Calculated properties

When the (103) facet of titanium trialuminide (Al3Ti) (space group I4/mmm) (outer planes as cut: Al/Al/Ti/Al at depths of 0.0/0.6/1.1/1.7 Å, axes: 3.8 × 3.8 × 8.6 Å) is calculated with optB88-vdW//rev-vdW-DF2 (remark: not checked against measurements), the surface energy (at mid-range chemical potentials) is 1.7 J/m2.

When a vacuum-separated HfO2 (001) slab containing 6 cation layers and constructed from the monoclinic structure (space group P21/c) (26 Å² surface cell, 1 × (one O swapped for 2 F) on each of the top and bottom faces) is calculated with r2SCAN on r2SCAN+rVV10 geometries (remark: not checked against measurements), the surface energy (mean of both faces, relative to the crystal and free HF and H2O at 0 K) is 0.0 J/m2, the energy relative to the bulk monoclinic (P21/c) phase and free HF and H2O at 0 K is -3.2 meV per cation, the energy change from the bare film (per O replaced by 2 F, taking up HF and giving off H2O, negative if favorable) is -2.927 eV and the magnitude of the difference between its faces' vacuum levels is 0.00 eV.

We ran PBEsol on r2SCAN+rVV10 geometries on a freestanding (001)-oriented tetragonal Hf0.5Zr0.5O2 (P42/nmc) thin film with a thickness of 6 cation layers (hkl for a 3.6 × 3.6 × 5.2 Å cell, Hf/Zr planes alternating, +1 O (peroxide) per face per 26 Å²) (remark: not checked against measurements) and found that its surface energy (mean of both faces, relative to the crystal and free O2 at 0 K) is 1.3 J/m2, its energy relative to the bulk monoclinic (P21/c) phase and free O2 at 0 K is 462.4 meV per cation, its energy of the crystal that it was cut from relative to the bulk monoclinic (P21/c) phase is 106.7 meV per cation, its energy change from the bare film (per O added as a peroxide, taking up O2, negative if favorable) is -0.097 eV and its magnitude of the difference between its faces' vacuum levels is 0.00 eV.

When a vacuum-separated ZrO2 (011) slab containing 8 cation layers and constructed from the monoclinic structure (space group P21/c) (38 Å² surface cell, 3 × (one O swapped for 2 F) on each of the top and bottom faces) is calculated with r2SCAN on r2SCAN+rVV10 geometries (remark: not checked against measurements), the surface energy (mean of both faces, relative to the crystal and free HF and H2O at 0 K) is -1.0 J/m2, the energy relative to the bulk monoclinic (P21/c) phase and free HF and H2O at 0 K is -282.0 meV per cation, the energy change from the bare film (per O replaced by 2 F, taking up HF and giving off H2O, negative if favorable) is -2.006 eV and the magnitude of the difference between its faces' vacuum levels is 0.00 eV.

We ran optB88-vdW//rev-vdW-DF2 on the (210) PdAl surface (space group P2_13) (outer planes as cut: AlPd/AlPd/Pd/Al at depths of 0.0/1.5/1.7/1.8 Å) (remark: not checked against measurements) and found that its surface energy is 1.9 J/m2.

We ran r2SCAN+rVV10//rev-vdW-DF2 on the (103) facet of zirconium trialuminide (ZrAl3) (space group I4/mmm) (outer planes as cut: Al/Al/Al/Al at depths of 0.0/0.4/0.8/1.2 Å, number 2 by rising energy of 2 such terminations, which differ deeper down, axes: 4.0 × 4.0 × 17.3 Å) (remark: not checked against measurements) and found that its surface energy (at mid-range chemical potentials) is 1.8 J/m2.

We ran r2SCAN+rVV10//rev-vdW-DF2 on the (201) surface of NiSi (space group Pnma) (outer planes as cut: Ni/Si/Si/Ni at depths of 0.0/0.4/0.6/1.0 Å, axes: 5.2 × 3.4 × 5.6 Å) (remark: not checked against measurements) and found that its surface energy is 2.5 J/m2.

We ran DFT (PBEsol) on the (301) facet of molybdenum (Mo) (space group Im-3m) (off-cut from (100), not reconstructed) (remark: not checked against measurements) and found that its surface energy is 3.5 J/m2. When Mo (Im-3m) is measured, the mean surface energy is 1.96 J/m² (solid-vapor, at the melting point).